Calculated properties

[r²SCAN] intermetallic ScZrRuGa (space group P4mm), (110) surface, t_film = 9.2 Å: specific surface energy = 1.76 J/m²